Simulation summary

crystal; space group; functional; remark; Debye temperature derived from elastic moduli [K]
GaAlNP; P-4m2, #115; DFT-PBEsol; -; 539.9
NaLiZnSe2; P3m1; DFT-PBEsol; -; 267.9
Ta2RuNiSn2; I-42d; DFT-PBEsol; -; 329.1
Li2AlBS4; I-4, #82; DFT-PBEsol; -; 450.1
Mg4STe3; P3m1; DFT-PBEsol; -; 197.4
Si5C2Ge3; R3m, #160; DFT-PBEsol; -; 467.6
Y2AuZn; P4/mmm; DFT-HSE06; -; 266.4
LiYSSe; R3m; DFT-PBEsol; -; 321.2
Rb2MgCl2Br2; I4/mmm; DFT-PBEsol; -; 182.4
Ta3GaC; Cmcm, #63; DFT-PBEsol; -; 375.9
calcium dioxide (CaO2); C2/c, #15; DFT-PBEsol; -; 547.9
KMgAgTe2; I-4m2, #119; DFT-PBEsol; -; 145.6
Cs5AgI4; I4/mmm, #139; DFT-PBEsol; -; 90.97
AlB2P2As; Imm2, #44; DFT-PBEsol; -; 641.4
calcium trisulfide (CaS3); Aea2, #41; SevenNet-l3i5 (machine-learned potential); doubtful: it relaxed to a cell whose proportions differ from the given one's by over 8%; 268.8
IrSiGe; Pmn2_1, #31; DFT-PBEsol; -; 362.2
Y2InBiO7; Ama2, #40; DFT-PBEsol; -; 445.8
Ag3Cu5; Cmmm, #65; EAM (force field); -; 228.2
SrC2N2Se2; C2/c, #15; DFT-PBEsol; -; 238.0
Al6P2AsSb3; P3m1, #156; DFT-PBEsol; -; 346.2
Rb4MgP2; R-3m, #166; DFT-PBEsol; -; 158.7
Al5P3As2; Imm2, #44; GFN1-xTB (tight binding); -; 411.1
FrLi3S2; P-3m1, #164; BLYP+D4+SOC; -; 130.8
TlInRuH6; P312; DFT-PBEsol; -; 248.9